With PBEsol on r2SCAN geometries, we obtain for Bi on Nb's site in amorphous Ni60Nb40 (mean over sites) (remark: not checked against measurements; a learned potential made the glass; only 2 sites gave a value; sites were chosen for an easy hop of the host's atom) a migration barrier into a neighboring Nb vacancy of 0.35 eV.